Calculated properties

At the binary-encounter-Bethe (BEB) theory on G0W0 levels//ωB97X-D3(BJ) level, gaseous Zr(NMe2)3(SMe) (name: tris(dimethylamido)(methanethiolato)zirconium) (remark: not checked against measurements) shows a Maxwellian-averaged ionization rate coefficient at an electron temperature of 2 eV of 1.9e-15 m³/s, a Maxwellian-averaged ionization rate coefficient at an electron temperature of 3 eV of 1.2e-14 m³/s, a Maxwellian-averaged ionization rate coefficient at an electron temperature of 5 eV of 6.5e-14 m³/s and a Maxwellian-averaged ionization rate coefficient at an electron temperature of 10 eV of 3e-13 m³/s.
At the binary-encounter-Bethe (BEB) theory on G0W0 levels//ωB97X-D3(BJ) level, gaseous InEt2 (name: diethylindium) (remark: not checked against measurements) shows a Maxwellian-averaged ionization rate coefficient at an electron temperature of 2 eV of 1.1e-15 m³/s, a Maxwellian-averaged ionization rate coefficient at an electron temperature of 3 eV of 6e-15 m³/s, a Maxwellian-averaged ionization rate coefficient at an electron temperature of 5 eV of 3e-14 m³/s and a Maxwellian-averaged ionization rate coefficient at an electron temperature of 10 eV of 1.4e-13 m³/s.
At the binary-encounter-Bethe (BEB) theory on G0W0 levels//ωB97X-D3(BJ) level, gaseous InCl2(hmds) (name: (bis(trimethylsilyl)amido)dichloroindium) (remark: not checked against measurements) shows a Maxwellian-averaged ionization rate coefficient at an electron temperature of 2 eV of 7.7e-16 m³/s, a Maxwellian-averaged ionization rate coefficient at an electron temperature of 3 eV of 7.1e-15 m³/s, a Maxwellian-averaged ionization rate coefficient at an electron temperature of 5 eV of 5e-14 m³/s and a Maxwellian-averaged ionization rate coefficient at an electron temperature of 10 eV of 2.7e-13 m³/s.
According to binary-encounter-Bethe (BEB) theory on G0W0 levels//ωB97X-D3(BJ), gaseous Ga(NH3) (name: amminegallium) (remark: not checked against measurements) has a Maxwellian-averaged ionization rate coefficient at an electron temperature of 2 eV of 3.8e-15 m³/s, a Maxwellian-averaged ionization rate coefficient at an electron temperature of 3 eV of 1.2e-14 m³/s, a Maxwellian-averaged ionization rate coefficient at an electron temperature of 5 eV of 3.5e-14 m³/s and a Maxwellian-averaged ionization rate coefficient at an electron temperature of 10 eV of 9.7e-14 m³/s.
According to binary-encounter-Bethe (BEB) theory on G0W0 levels//ωB97X-D3(BJ), gaseous AlCl2(hmds) (name: (bis(trimethylsilyl)amido)dichloroaluminium) (remark: not checked against measurements) has a Maxwellian-averaged ionization rate coefficient at an electron temperature of 2 eV of 7e-16 m³/s, a Maxwellian-averaged ionization rate coefficient at an electron temperature of 3 eV of 6.6e-15 m³/s, a Maxwellian-averaged ionization rate coefficient at an electron temperature of 5 eV of 4.7e-14 m³/s and a Maxwellian-averaged ionization rate coefficient at an electron temperature of 10 eV of 2.6e-13 m³/s.
At the binary-encounter-Bethe (BEB) theory on G0W0 levels//ωB97X-D3(BJ) level, gaseous Mg(NMe2)2 (name: bis(dimethylamido)magnesium) (remark: not checked against measurements) shows a Maxwellian-averaged ionization rate coefficient at an electron temperature of 2 eV of 1.1e-15 m³/s, a Maxwellian-averaged ionization rate coefficient at an electron temperature of 3 eV of 6.7e-15 m³/s, a Maxwellian-averaged ionization rate coefficient at an electron temperature of 5 eV of 3.5e-14 m³/s and a Maxwellian-averaged ionization rate coefficient at an electron temperature of 10 eV of 1.6e-13 m³/s.
According to binary-encounter-Bethe (BEB) theory on Hartree-Fock orbitals with an ωB97M-V threshold, gaseous Fe(CO)3(PF3) (name: tricarbonyl(trifluorophosphine)iron) (remark: not checked against measurements; its ionization threshold is unsure; a ground state's spin is unsure) has a Maxwellian-averaged ionization rate coefficient at an electron temperature of 2 eV of 4.3e-16 m³/s, a Maxwellian-averaged ionization rate coefficient at an electron temperature of 3 eV of 2.5e-15 m³/s, a Maxwellian-averaged ionization rate coefficient at an electron temperature of 5 eV of 1.4e-14 m³/s and a Maxwellian-averaged ionization rate coefficient at an electron temperature of 10 eV of 7.5e-14 m³/s.
At the binary-encounter-Bethe (BEB) theory on G0W0 levels//ωB97X-D3(BJ) level, gaseous IrF(CO)3 (name: tricarbonylfluoroiridium) (remark: not checked against measurements) shows a Maxwellian-averaged ionization rate coefficient at an electron temperature of 2 eV of 4e-16 m³/s, a Maxwellian-averaged ionization rate coefficient at an electron temperature of 3 eV of 3e-15 m³/s, a Maxwellian-averaged ionization rate coefficient at an electron temperature of 5 eV of 1.9e-14 m³/s and a Maxwellian-averaged ionization rate coefficient at an electron temperature of 10 eV of 9.9e-14 m³/s.